{"formula": "CaGe₂As₂", "sg": "R-3m, #166", "xc": "DFT-r2SCAN", "density of states within about 0.2 eV of the Fermi level [states/eV per atom]": 0.044}
{"formula": "Y2Ru3Cu", "sg": "R-3m", "case": "neutral Cu-on-Ru antisite, 24-atom cell", "xc": "DFT-r2SCAN", "density of states within about 0.4 eV of the Fermi level [states/eV per atom]": 0.842}